Computed values

MACE-MPA-0 (machine-learned potential) predicts that a neutral In-on-As antisite (site 4 of 8) in In3AlAs4 in Cm (48-atom cell, from the pure elements) has a formation energy of 1.52 eV.